Computed values

[HSE06 hybrid DFT] ZnRh2La2, (001)-oriented film, approximately 12 Å thick, indexed in the ordered unit cell, with Co on the outermost Rh sites: density of states within about 0.2 eV of the Fermi level = 0.498 states/eV per atom
[TM] NiPdTe (Pnma, No. 62), (010) surface plane, film thickness 9.4 Å: density of states within about 0.2 eV of the Fermi level = 0.611 states/eV per atom
[optB86b-vdW] RuCr8 (I4/mmm, No. 139), (110) surface plane, film thickness 18.1 Å: density of states within about 0.2 eV of the Fermi level = 1.122 states/eV per atom
[HSE12s] Ir2Ba2BGe2 (C2/m, No. 12), (010) surface plane, film thickness 10.7 Å: density of states within about 0.2 eV of the Fermi level = 0.363 states/eV per atom
[DFT (PBEsol)] Cu2PtCo (P4mm, No. 99), (110) surface plane, film thickness 3.8 Å: density of states within about 0.2 eV of the Fermi level = 0.916 states/eV per atom, largest spin moment on one atom = 1.961 μB
[HSE06 hybrid DFT] Pt5Cr (Cmmm, No. 65), (010) surface plane, film thickness 11.7 Å: density of states within about 0.2 eV of the Fermi level = 0.684 states/eV per atom, spin polarisation near the Fermi level = 26.84 %, largest spin moment on one atom = 3.224 μB
[DFT (PBEsol)] ZnNi8Co2 (C2/m, No. 12), (001) surface plane, film thickness 10.6 Å: density of states within about 0.2 eV of the Fermi level = 1.202 states/eV per atom, spin polarisation near the Fermi level = -65.82 %, largest spin moment on one atom = 1.962 μB
[r2SCAN+SOC] HfScN (P3m1, No. 156), (11-20) surface plane, film thickness 6.4 Å: density of states within about 0.2 eV of the Fermi level = 0.847 states/eV per atom
[HISS] CaBSi (P-6m2, No. 187), (11-20) surface plane, film thickness 8.8 Å (remark: doubtful): density of states within about 0.2 eV of the Fermi level = 0.283 states/eV per atom
[r2SCAN+D3(BJ)-ATM] Pd5Rh (Cmmm, No. 65), (010) surface plane, film thickness 11.6 Å: density of states within about 0.2 eV of the Fermi level = 1.905 states/eV per atom
[r2SCAN meta-GGA] Bi4In2Ba3, (010)-oriented film, approximately 7 Å thick, indexed in the ordered unit cell, with Tl on the outermost In sites: density of states within about 0.2 eV of the Fermi level = 0.408 states/eV per atom
[DFT (PBEsol)] TiFe2Ga (Fm-3m), (110) surface, 6.1 Å film (remark: doubtful): density of states within about 0.2 eV of the Fermi level = 1.139 states/eV per atom, spin polarisation near the Fermi level = -37.57 %, largest spin moment on one atom = 1.519 μB